First-principles data

Task: estimate the r2SCAN ΔSCF on r2SCAN+rVV10 geometries result for a Si atom (in C3H9Si; bonded to 3 C, and to O of the surface) of the adsorbed product of the step O-H* + SiMe3(NMe2) → O-SiMe3* + HNMe2 on InGaZnO4 (amorphous, 6.9 surface OH per nm²) (coverage 0.86 per nm²) (remark: its lab check passed, but had no case like this; one small patch, and a learned potential made the glass; the surface is metastable, as it has a lower form; the product may have lower forms).
Answer: silicon 2p3/2 ionisation energy referred to the adsorbate-free surface's vacuum level after calibration against a single measured line 105.18 eV

Q: What does ωB97M-V//ωB97X-D3(BJ) give for the gas-phase dissociation Mo(iPr)Cl5⁺ (rearranged) → Mo(iPr)Cl4⁺ (rearranged) + Cl (remark: not checked against measurements)?
A: The dissociation energy D_0 is 2.22 eV.

Task: estimate the harmonic transition-state theory on RPBE//rev-vdW-DF2 result for the reaction AlH3Br* → AlH3* + Br* on Al-terminated γ-TiAl(110) (remark: a bond is so stretched that an adsorbate may be little more than its pieces).
Answer: log10 of the forward rate constant in s⁻¹ at 200 °C 6.0, log10 of the forward rate constant in s⁻¹ at 300 °C 7.2 and log10 of the forward rate constant in s⁻¹ at 400 °C 8.1

Task: estimate the r2SCAN+rVV10 result for one HCl molecule on a suspended pristine bilayer of hexagonal SiO2 (in its physisorption well).
Answer: distance between the center of mass and the sheet midplane 4.63 Å, angle between the line from the molecule's Cl to its H and the normal that points away from the sheet 133 degrees, net charge of the molecule from Bader analysis -0.01 e, minimum molecule–sheet distance d(H_mol–O_sheet) 2.19 Å, Cl-H bond length in the molecule 1.281 Å and maximal single-atom displacement in the host sheet 0.08 Å

Q: What does HSE06 on r2SCAN+rVV10 geometries give for rutile TiO2 with 3 Sn for Ti in 8 formula units (one quasi-random cell, stress-free) (remark: not checked against measurements)?
A: The total energy referenced to 0.625 rutile-phase TiO2 plus 0.375 rutile-phase SnO2 is 80.6 meV per formula unit.

Q: What does rev-vdW-DF2 give for an ordered monolayer of the thiol C11H24OS (R-SH → RS* + H*, R = 11-hydroxyundecyl, H* on a surface anion) on Al2O3(0001) (α phase, clean surface) (2.56 molecules per nm², 1 per cell) (remark: this kind of calculation missed its lab check; such changes were mostly too negative)?
A: The work function change upon coating (vacuum level shift, no band bending) is 0.48 eV.

Task: estimate the a collision-limit estimate on CCSD(T)//PBE0-D3(BJ) result for the gas-phase reaction CoCp2 → CoCp + Cp (remark: not checked against measurements; a ground state's spin is unsure; a large T1 diagnostic; the program warned about an electronic state).
Answer: log10 of the upper-bound first-order rate constant (s⁻¹) in the high-pressure limit at 200 °C -27.2, log10 of the upper-bound first-order rate constant (s⁻¹) in the high-pressure limit at 300 °C -18.9 and log10 of the upper-bound first-order rate constant (s⁻¹) in the high-pressure limit at 400 °C -13.1

Task: estimate the HSE06 on r2SCAN geometries result for a Zn atom (bonded to 4 O; 2.55 Å from the defect) at an O vacancy holding two H (charge +2; as one H on metal and a hydroxyl; the missing O was bonded to 3 In and 1 Ga; nearest metals Ga at 1.8 Å, In at 2.3 Å, In at 2.3 Å, In at 2.3 Å and In at 3.5 Å) in a-In–Ga–Zn–O with cation ratio In:Ga:Zn = 5:1:3 (remark: such values missed their lab check; a learned potential made the glass).
Answer: ⁶⁷Zn quadrupolar coupling constant C_Q 36.7 MHz

Q: What does PBEsol ΔSCF on r2SCAN geometries give for a vacancy of O in HfZrO4 [Pc] (polar orthorhombic phase, Hf and Zr in alternate (001) planes, charge 0, on the O site with 2 Hf at 2.12 to 2.24 Å and 2 Zr at 2.15 to 2.26 Å, atom: O with 2 Hf at 2.10 to 2.17 Å and 2 Zr at 2.17 to 2.33 Å, 2.4 Å from the defect) (remark: such values missed their lab check)?
A: The O 1s binding energy shift with respect to the corresponding site in the pristine bulk is 0.11 eV and the O 1s XPS chemical shift vs. the mean of all oxygen sites in the defect-free crystal is 0.34 eV.

Task: estimate the HSE06 hybrid DFT result for Sn on In's site with added H near the interface of amorphous HfO2 on amorphous In3GaZn2O8 (1.5 Å into the amorphous In3GaZn2O8 from interface 1) (remark: one site in one model; this method missed its lab check).
Answer: Fermi-contact term A_iso for Sn-119, atom of highest spin density, q = +1 -13431.1 MHz

Q: What does ωB97M-V//ωB97X-D3(BJ) give for gaseous Sn(vinyl) (name: vinyltin) (remark: not checked against measurements)?
A: The first vertical ionization energy is 6.74 eV, the adiabatic ionization energy is 6.69 eV, the EA_vert is 0.93 eV, the adiabatic electron affinity Eea is 0.99 eV and the anion VDE is 1.01 eV.

Q: What does r2SCAN-D4//ωB97X-D3(BJ) give for the gas-phase dissociative ionization e⁻ + OtBu → Me2CO⁺ + CH3 + 2 e⁻ (parent molecule: tert-butoxyl radical) (remark: not checked against measurements)?
A: The thermochemical threshold Eth(0 K) is 9.37 eV.

Q: What does TASK on r2SCAN geometries give for silicon (space group Fd-3m) with a substitutional tellurium concentration of 1.5×10²¹ atoms/cm³ (3.12 at.%) (periodic array of neutral dopants, at the undoped r2SCAN lattice, no spin-orbit coupling) (remark: not checked against measurements)?
A: The energy shift of the top of the valence band on doping, with the cores of the host atoms lined up is -0.190 eV, the band-unfolding weight of the VBM state is 96 %, the tellurium character of the valence band edge is 5.7 %, the shift of the conduction band minimum on doping, referenced to the host atomic cores is -0.399 eV, the conduction-band-edge spectral weight after doping is 68 % and the Te-projected weight of the conduction-band edge is 14 %.

Task: estimate the ωB97M-V//ωB97X-D3(BJ) result for the gas-phase dissociative ionization e⁻ + SiF2(OtBu) → SiF(OtBu) + F⁺ + 2 e⁻ (remark: not checked against measurements).
Answer: thermochemical threshold Eth(0 K) 21.75 eV

Q: What does r2SCAN meta-GGA give for substitutional Sn on the Si site at the 90° Shockley partial dislocation in Si (elemental silicon) [Fd-3m] (Burgers vector 1/6⟨112⟩, line along ⟨110⟩, glide plane (111), core structure: glide set, with the single-period reconstruction, one defect per 15.4 Å of line)?
A: The dNN(Sn) at the dislocation core, q = 0 is 2.55 Å, the Löwdin Q(Sn), core site, charge state 0 is 0.17 e, the lowest-energy site to core center distance (q = 0) is 3.5 Å and the excess Voronoi volume of its most stable site in the clean dislocation core, for charge state 0 is 6.3 %.

Q: What does r2SCAN+rVV10//rev-vdW-DF2 give for the reaction Rh(cod)(Cp)* → Rh(cod)* + (Cp)* on Rh(111) precovered with 5.1 H per nm² (1.57 nm² cell, cod: 1,5-cyclooctadiene) (remark: the same calculation in rev-vdW-DF2 missed its lab check on clean surfaces' barriers; the path may rise further; any barrier to entering the layer is left out; only an estimate, as no saddle converged; the slab's lower magnetic state isn't used)?
A: The ETS − E(gas-phase reactant) is -1.34 eV.

Task: estimate the RPBE//r2SCAN+rVV10 result for the reaction Hf(NMe2)4 → Hf(NMe2)3* + NMe2* (dissociative adsorption) on (2×1)-O/W(110) with 1/2 ML of O at 3-fold sites (1.13 nm² cell) (remark: r2SCAN+rVV10 missed its lab check on barriers; a higher saddle may lie on the way; a lower path may exist; crowded by its periodic images; the saddle covers only a later part of the step).
Answer: E_act, measured from the start of the reaction coordinate 0.06 eV, energy of the transition state above the separated reactants 1.03 eV, reverse barrier height Eb,rev 0.07 eV and overall reaction barrier, maximum energy rise from any state to a subsequent state 1.03 eV

Q: What does r2SCAN+rVV10 give for P21/c HfO2 (clamped to the polar phase's (111) plane at -2% biaxial strain, in its own lowest orientation) (remark: the monoclinic phase is strongly distorted)?
A: The effective coordination number (ECN) of Hf is 6.4, the mean bond length around Hf is 2.109 Å, the effective coordination number (ECN) of O is 3.3 and the mean bond length around O is 2.113 Å.

Q: What does RPBE//rev-vdW-DF2 give for TiCpCl2 adsorbed on Al-terminated Al3Ti(110) (remark: the same calculation in rev-vdW-DF2 missed its lab check)?
A: The formation energy referenced to solid Ti and gas-phase CH4, HCl and H2 is 2.69 eV.

Q: What does DFT (PBEsol) give for the perovskite phase of SrSnO3 ((111) film at +2% biaxial strain, space group P21/c, pseudocubic axes a ≤ b ≤ c) (remark: not checked against measurements)?
A: The unit cell parameter a is 4.074 Å, the cell length b is 4.074 Å, the unit-cell dimension c is 4.083 Å, the V_cell/Z is 67.72 Å3, the mean interoctahedral B–X–B bond angle is 155.8 deg and the maximum angular distortion of the unit cell from 90° is 1.4 deg.

Task: estimate the rev-vdW-DF2 result for solid Cu(C5H2F7N2)2 (C5H2F7N2 has SMILES N=C(C(F)=C([NH-])C(F)(F)F)C(F)(F)F) (molecular crystal, space group P21/c, 2 formula units per primitive cell) (remark: this method missed its lab check on differences between like compounds; this functional's sublimation energies depend on the pseudopotentials).
Answer: electronic sublimation energy (no vibrational corrections) 123.0 kJ/mol, enthalpy of sublimation at 298 K 118.8 kJ/mol, E_coh (relative to isolated molecules at the in-crystal geometry) 135.7 kJ/mol and conformational energy change from the in-crystal to the relaxed gas-phase geometry -12.7 kJ/mol

Task: estimate the r2SCAN+rVV10 result for Mg/Nb co-doped rocksalt GaN with 4.17% Mg and 2.08% Nb on the cation sites (stress-free, one quasi-random Ga45Mg2NbN48 cell).
Answer: mean Bader charge on Ga atoms 1.76 e, mean Bader charge on Nb atoms 2.52 e, mean Bader charge on Mg atoms 1.72 e and mean Bader charge on N atoms -1.77 e

Task: estimate the HSE06 hybrid DFT result for Ru_Ba in tetragonal barium titanium oxide [P4mm] (with the pure elements as reservoirs) (remark: the perfect host is probably unstable at 0 K; a hybrid suits this metal reservoir poorly; not checked against measurements).
Answer: midgap formation energy 6.38 eV, stable charge state q at midgap EF 2 e, energy of formation for net charge +5 with the electron chemical potential at the VBM -0.08 eV, energy of formation for net charge +4 with the electron chemical potential at the VBM 0.54 eV, energy of formation for net charge +2 with the electron chemical potential at the VBM 3.02 eV and energy of formation for net charge +1 with the electron chemical potential at the VBM 4.91 eV

Task: estimate the r2SCAN+rVV10 result for one Na atom on free-standing graphene with a single C vacancy, at 2% biaxial tension (where it lands).
Answer: atoms-in-molecules (AIM) charge on Na 0.89 e, m_Hirshfeld(Na) 0.06 Bohr magnetons, total spin magnetic moment 3 Bohr magnetons and shortest Na–C distance d_min 2.45 Å